Compound  Symmetry  System  Functional  Average DOS within approximately ±0.4 eV of the Fermi level [states/eV per atom]
RuIr3O8  C2/m  +1.5% shear strain between [001] and [100]  PBE  0.473
Hf4AlN3 (hafnium aluminum nitride)  #194  -  PBE  0.243